DFT results

Ba2Zn3Ag in R-3m / N12 / heat of formation -0.1 eV atom⁻¹
Rb2LiSb in F-43m, cubic / DFT-PBEsol / heat of formation -0.3 eV atom⁻¹
MgSc2Ni in P4/mmm, tetragonal / DFT-HSE06 / heat of formation -0.3 eV atom⁻¹
Hf2GaN in R-3m, rhombohedral / BEEF-vdW / heat of formation -1.0 eV atom⁻¹
Ta3Mn in Cmmm, orthorhombic / PET-OMat-S (machine-learned potential) / heat of formation 0.0 eV atom⁻¹
CaMg2P2 in P-3m1, trigonal / DFT-PBEsol / heat of formation -1.0 eV atom⁻¹
CaNiGa6 in P4/mmm, tetragonal / DFT-PBEsol / heat of formation -0.4 eV atom⁻¹
CsHSe3 in P21 / DFT-PBEsol / heat of formation -0.4 eV atom⁻¹
Ti4MoCu3 in P4/mmm / DFT-HSE06 (remark: doubtful: it includes the strain energy of another functional's geometry) / heat of formation -0.1 eV atom⁻¹
SrBe2PAs in I4mm, tetragonal / DFT-r2SCAN / heat of formation -0.8 eV atom⁻¹
Zn3Al in Imm2, orthorhombic / DFT-HSE06 / heat of formation 0.1 eV atom⁻¹
CrPtS2 in R-3m / DFT-r2SCAN (remark: doubtful: it relaxed to a cell whose proportions differ from the given one's by over 8%) / heat of formation -0.6 eV atom⁻¹
TiRuNiAl in F-43m, cubic / DFT-HSE06 (remark: doubtful: it includes the strain energy of another functional's geometry) / heat of formation -0.8 eV atom⁻¹
MgYAl in P63/mmc / DFT-HSE06 / heat of formation -0.4 eV atom⁻¹
RuAsP in Pmn21, orthorhombic / DFT-PBEsol / heat of formation -0.6 eV atom⁻¹
CdCu6Si in P-6m2 / AM05 / heat of formation 0.0 eV atom⁻¹
Be2CuAlS4 in I-42m, tetragonal / DFT-r2SCAN / heat of formation -1.1 eV atom⁻¹
MoWTe4 in P-6m2, hexagonal, superlattice, 1/1 stacking / rVV10 / heat of formation -0.1 eV atom⁻¹
Be3Zn2Se2Te3 in R3m, rhombohedral / DFT-r2SCAN / heat of formation -0.6 eV atom⁻¹
Hf2TiN3 in I4/mmm, tetragonal / DFT (LDA) / heat of formation -2.2 eV atom⁻¹
AuPbBi in P3m1 / DFT-HSE06 (remark: doubtful: it relaxed to a cell whose proportions differ from the given one's by over 8%) / heat of formation 0.0 eV atom⁻¹
BeCu2SnTe4 in I-42m, tetragonal / DFT-r2SCAN / heat of formation -0.2 eV atom⁻¹
Si4GeSn3 in R3m / r2SCAN+SOC (remark: doubtful: it includes the strain energy of another functional's geometry) / heat of formation 0.2 eV atom⁻¹
SrCuGe in P63/mmc, hexagonal / BEEF-vdW / heat of formation -0.4 eV atom⁻¹